When triclinic AsTeSe$_{2}$ [P1, no. 1] is calculated with DFT (r2SCAN), the mean atomic volume is 36.7 A^3/atom.
We ran DFT (r2SCAN) on orthorhombic Ce$_{2}$Ru$_{2}$Tl [Cmmm, no. 65] and found that its net magnetic moment μ is 0.00 μ_B/atom.
When CaAlO(BO3) [Ccc2] is calculated with DFT (r2SCAN), the formation energy is -3.14 eV per atom.
We ran DFT (r2SCAN) on the (110) surface of NdTh5 [P4/mmm] and found that its E$_{surf}$ is 1.14 J/m2.